| Formula | Symmetry | System | Method | Work function Φ [eV] |
|---|---|---|---|---|
| Sr3Zn2Sn4 | C2/m | (010) surface, 9.3 Å film | DFT-PBEsol | 3.37 |